Computed values

Crystal  Symmetry  System  Method  Remark  Electron band mass [mₑ]
Ba2LiO2Br  R-3m  -  DFT (r2SCAN)  -  0.51
KGaSiS4  I-4  -  PBEsol+SOC  doubtful  1.45
Sc2InAlN4  Pm  -  DFT (LDA)  -  0.26
CaCdF4  I41/amd  -  hybrid DFT (HSE06)  -  0.53
RbBe3ZnPAs2  Pmm2  -  PBEsol+D3(BJ)+U  -  0.23
Pb3CdSSe3  Imm2  -  DFT (LDA)  doubtful  0.17
TiSi5C6  P3m1  -  hybrid DFT (HSE06)  -  1.05
Sr2Au2AsPO8  Amm2  -  r²SCAN+D3(BJ)  -  0.45
CaCd2ZnTe4  I-4  -  DFT (r2SCAN)  -  0.16
HfRuBr6  P-31m  -  DFT (LDA)  -  1.20
AlPS2TeSe  P1  1/1 superlattice  DFT (LDA)  -  0.76
Al8NP7  P-4m2  -  AM05  -  0.27